First-principles data

* ordered HgGeAs0.5P1.5 (space group C2): Boltzmann equation in r2SCAN r2SCAN coherence fraction κ_C/(κ_P + κ_C) at room temperature 3.00 %, mode-averaged phonon linewidth normalized by frequency at room temperature with the r2SCAN meta-GGA 1.5 %
* hexagonal tungsten bronze-type AlF3: Boltzmann equation in r2SCAN r2SCAN coherence fraction κ_C/(κ_P + κ_C) at room temperature 9.00 %, highest-to-lowest directional ratio of lattice thermal conductivity κ_l at room temperature obtained by solving the BTE with r2SCAN force constants 1.54, smallest eigenvalue of the κ_L tensor at room temperature (r2SCAN-BTE) 8.71 W m-1 K-1, mode-averaged phonon linewidth normalized by frequency at room temperature with the r2SCAN meta-GGA 1.2 %, r2SCAN BTE lattice thermal conductivity at room temperature, averaged over x, y and z 10.73 W m-1 K-1 [expt.: AlF3 (phase not stated): thermal conductivity = 0.31 W/(m K) (cross-plane, 0.194-0.544 um film on sapphire)]
* ordered Ba3V2Se0.5S7.5 (space group Cc): Boltzmann equation in r2SCAN r2SCAN coherence fraction κ_C/(κ_P + κ_C) at room temperature 63 %, highest-to-lowest directional ratio of lattice thermal conductivity κ_l at room temperature obtained by solving the BTE with r2SCAN force constants 1.14, smallest eigenvalue of the κ_L tensor at room temperature (r2SCAN-BTE) 0.29 W m-1 K-1, mode-averaged phonon linewidth normalized by frequency at room temperature with the r2SCAN meta-GGA 4.4 %, r2SCAN BTE lattice thermal conductivity at room temperature, averaged over x, y and z 0.31 W m-1 K-1
* Pb7Mn2Si6O21 (space group R32): Boltzmann equation in r2SCAN r2SCAN coherence fraction κ_C/(κ_P + κ_C) at room temperature 77 %, mode-averaged phonon linewidth normalized by frequency at room temperature with the r2SCAN meta-GGA 7.9 %
* TlPb6BiNiSi6O21 (space group R32): Boltzmann equation in r2SCAN r2SCAN coherence fraction κ_C/(κ_P + κ_C) at room temperature 59 %, mode-averaged phonon linewidth normalized by frequency at room temperature with the r2SCAN meta-GGA 5.6 %
* Pb4Sn2TaAsO13 (space group Pmn21): Boltzmann equation in r2SCAN r2SCAN coherence fraction κ_C/(κ_P + κ_C) at room temperature 58 %, highest-to-lowest directional ratio of lattice thermal conductivity κ_l at room temperature obtained by solving the BTE with r2SCAN force constants 1.19, smallest eigenvalue of the κ_L tensor at room temperature (r2SCAN-BTE) 1.02 W m-1 K-1, mode-averaged phonon linewidth normalized by frequency at room temperature with the r2SCAN meta-GGA 6.0 %, r2SCAN BTE lattice thermal conductivity at room temperature, averaged over x, y and z 1.08 W m-1 K-1
* Cs2K4Pd3C6 (space group C2/m): Boltzmann equation in r2SCAN r2SCAN coherence fraction κ_C/(κ_P + κ_C) at room temperature 8.00 %, highest-to-lowest directional ratio of lattice thermal conductivity κ_l at room temperature obtained by solving the BTE with r2SCAN force constants 11.44, smallest eigenvalue of the κ_L tensor at room temperature (r2SCAN-BTE) 0.84 W m-1 K-1, mode-averaged phonon linewidth normalized by frequency at room temperature with the r2SCAN meta-GGA 4.1 %, r2SCAN BTE lattice thermal conductivity at room temperature, averaged over x, y and z 3.82 W m-1 K-1
* KHg2AlTe4 (space group I222): Boltzmann equation in r2SCAN r2SCAN coherence fraction κ_C/(κ_P + κ_C) at room temperature 17 %, highest-to-lowest directional ratio of lattice thermal conductivity κ_l at room temperature obtained by solving the BTE with r2SCAN force constants 3.41, smallest eigenvalue of the κ_L tensor at room temperature (r2SCAN-BTE) 0.19 W m-1 K-1, mode-averaged phonon linewidth normalized by frequency at room temperature with the r2SCAN meta-GGA 5.9 %, r2SCAN BTE lattice thermal conductivity at room temperature, averaged over x, y and z 0.35 W m-1 K-1